First-principles data

## orthorhombic LaIrIn₃ (Pnma)
DFT-r2SCAN results
density of states at the Fermi level with spin-orbit coupling: 0.38 per eV per atom

## monoclinic Au₃Sn₂Bi₂ (C2/m)
r2SCAN+rVV10 results
density of states at the Fermi level with spin-orbit coupling: 0.27 per eV per atom